First-principles data

dielectric-dependent r2SCAN hybrid on r2SCAN geometries predicts that Be on Ga's site at the Ga core of the 30° Shockley partial in GaAs in F-43m (Burgers vector 1/6⟨112⟩, line along ⟨110⟩, glide plane (111), core structure: glide set, with its core atoms paired along the line, one defect per 16.0 Å of line) (remark: the same calculation in r2SCAN missed its lab check in Si; includes the potential of a charged line, which depends on the cell) has a binding energy to the dislocation (positive = attractive) for a mid-gap Fermi level, charge state +1 at the core and -1 in the bulk of 0.18 eV.
r2SCAN predicts that Mg interstitial at an a-type TED in hexagonal GaN (gallium mononitride) in P6$_3$mc (Burgers vector 1/3⟨11-20⟩, line along [0001], glide plane (1-100), core structure: 5/7 ring, one defect per 10.4 Å of line) (remark: this method missed its lab check in Si; the core shifts or is rebuilt, so it depends on the defects' spacing) has an E$_b$ to the dislocation (E$_b$ > 0 attractive), E$_F$ − E$_{VBM}$ = 1.14 eV of 4.28 eV and an E$_b$ to the dislocation (E$_b$ > 0 attractive), E$_F$ − E$_{VBM}$ = 1.99 eV of 6.12 eV.
PBEsol gives Cr on Mo's site at the 1/2⟨111⟩ screw dislocation in Mo in Im-3m (Burgers vector 1/2⟨111⟩, line along ⟨111⟩, one defect per 8.1 Å of line) (remark: the same calculation in r2SCAN missed its lab check in other metals) a defect–dislocation binding energy, positive for attraction of 0.10 eV.
r2SCAN gives Si-site Al impurity at the 30-degree Shockley partial dislocation in cubic Si (elemental silicon) in Fd$\bar{3}$m (Burgers vector 1/6⟨112⟩, line along ⟨110⟩, glide plane (111), core structure: glide set, with its core atoms paired along the line, one defect per 15.4 Å of line) (remark: this method missed its lab check) an E$_b$ to the dislocation (E$_b$ > 0 attractive), E$_F$ − E$_{VBM}$ = 0.14 eV of 0.34 eV and an E$_b$ to the dislocation (E$_b$ > 0 attractive), E$_F$ − E$_{VBM}$ = 0.73 eV of 0.34 eV.
RPBE on PBEsol geometries predicts that W-site Mo at an edge dislocation with b ∥ ⟨100⟩ in cubic W (wolfram) in Im$\bar{3}$m (Burgers vector ⟨100⟩, line along ⟨011⟩, glide plane (011), one defect per 8.9 Å of line) (remark: the same calculation in r2SCAN missed its lab check) has a defect–dislocation binding energy, positive for attraction of 0.21 eV.
r2SCAN gives Ge-site Al impurity at the 90-degree Shockley partial dislocation in cubic Ge (germanium) in Fd$\bar{3}$m (Burgers vector 1/6⟨112⟩, line along ⟨110⟩, glide plane (111), core structure: glide set, with the double-period reconstruction, one defect per 16.1 Å of line) (remark: this method missed its lab check in Si) an E$_b$ to the dislocation (E$_b$ > 0 attractive), E$_F$ − E$_{VBM}$ = 0.02 eV of 0.32 eV and an E$_b$ to the dislocation (E$_b$ > 0 attractive), E$_F$ − E$_{VBM}$ = 0.24 eV of 0.32 eV.
HSE06 on r2SCAN geometries gives interstitial Al at the Si core of the basal 90° Shockley partial in SiC in P63mc (4H polytype, Burgers vector 1/3⟨1-100⟩, line along ⟨11-20⟩, glide plane (0001), core structure: glide set, with the double-period reconstruction, one defect per 12.3 Å of line) (remark: the same calculation in r2SCAN missed its lab check in Si) an E$_b$ to the dislocation (E$_b$ > 0 attractive), E$_F$ − E$_{VBM}$ = 0.6 eV of 0.98 eV and an E$_b$ to the dislocation (E$_b$ > 0 attractive), E$_F$ − E$_{VBM}$ = 2.91 eV of 4.28 eV.
PBEsol predicts that Cr on Rh's site at the 1/2⟨110⟩ 60° dislocation in Rh in Fm-3m (Burgers vector 1/2⟨110⟩, line along ⟨110⟩, glide plane (111), one defect per 8.0 Å of line) (remark: the same calculation in r2SCAN missed its lab check in other metals) has a defect–dislocation binding energy, positive for attraction of 0.20 eV.
r2SCAN on PBEsol geometries gives Nb on Ir's site at the 1/2⟨110⟩ 60° dislocation in Ir in Fm-3m (Burgers vector 1/2⟨110⟩, line along ⟨110⟩, glide plane (111), one defect per 8.1 Å of line) (remark: this method missed its lab check in other metals) a defect–dislocation binding energy, positive for attraction of 0.61 eV.
PBEsol gives B on an interstitial site at the 90° (edge) 1/2⟨110⟩ dislocation in cubic Cu (copper) in Fm$\bar{3}$m (Burgers vector 1/2⟨110⟩, line along ⟨112⟩, glide plane (111), one defect per 8.7 Å of line) (remark: the same calculation in r2SCAN missed its lab check) a defect–dislocation binding energy, positive for attraction of 0.62 eV.